{"formula": "Zr₃NbC₄", "sg": "Pm3̄m", "xc": "LDA", "remark": "doubtful: it includes the strain energy of another functional's geometry", "heat of formation [eV/atom]": -0.87}
{"formula": "Fe₂HfSi₂", "sg": "Pbcm", "case": "-1.5% (100) biaxial strain", "xc": "GGA-PBE", "density of states within about 0.4 eV of the Fermi energy [states/eV per atom]": 0.626, "near-EF spin polarization [%]": -5.25, "largest single-site spin moment (m_max) [μB]": 1.137, "average in-plane stress (tensile positive) [GPa]": -6.615}
{"formula": "TiNbGe₂Si₂", "sg": "C2", "xc": "LDA", "remark": "doubtful: it includes the strain energy of another functional's geometry", "heat of formation [eV/atom]": -0.55}
{"formula": "wurtzite GaN", "sg": "P63mc", "case": "on the lattice of AlN", "xc": "GW (G0W0@PBE)", "calculated direct band gap [eV]": 3.442, "lab value": "unstrained GaN (hexagonal, P63mc): band gap = 3.4 eV"}
{"formula": "V₂NiGaN", "sg": "P4/mmm", "case": "using the Mn₂NiGaN cell parameters", "xc": "GGA-PBEsol", "net magnetic moment μ [Bohr magnetons per atom]": 0.00}
{"formula": "BaPbTi₂O₆", "sg": "Pmm2", "xc": "r²SCAN", "calculated direct band gap [eV]": 2.545}
{"formula": "InGa₂P₃", "sg": "Cmc2₁", "xc": "GGA-PBE", "lattice parameter a [Å]": 3.977, "lattice parameter b [Å]": 20.76, "lattice parameter c [Å]": 6.564, "calculated density [g/cm3]": 4.255, "mean distance to the closest neighbouring atom [Å]": 2.412, "distance from gallium to the closest atom in its first coordination shell [Å]": 2.376}
{"formula": "Cu₂InGaO₄", "sg": "P3̄m1", "xc": "r2SCAN+rVV10", "remark": "doubtful", "hole effective mass mh* harmonically averaged over directions [mₑ]": 3.211}